| Crystal | Space group | Functional | Result |
|---|---|---|---|
| CuMg9O10 | C2/m | r2SCAN | bandgap pressure coefficient α$_P$ -4.1 meV/GPa; computed slope of E$_g$ versus the natural logarithm of volume 0.68 eV; slope of ln(magnetic moment) vs. ln(volume) 0.04; modulus of hydrostatic compression 167 GPa |
| MnH10C8O12 | No. 2 | r2SCAN+U+rVV10 shifted to the HSE06 gap | principal refractive index at 589 nm (42° from b) 1.47; index of refraction at 589 nm for light polarized 27° from the c-axis 1.96; principal refractive index at 589 nm (54° from b) 2.00 |